Simulation summary

Compound & Symmetry & Case & Functional & Result \\
\hline
TiPtS3Se & Cm, monoclinic & neutral titanium vacancy defect, periodic cell with 36 atoms & r²SCANh+SOC & calculated energy gap between occupied and unoccupied states 0.573 eV \\
Co2ZnSi (cobalt zinc silicide) & P4/mmm, tetragonal & (110) face, 11.4 Å thin film & r2SCAN & density of states N(E) averaged over approximately E_F ± 0.2 eV 0.646 states/eV per atom \\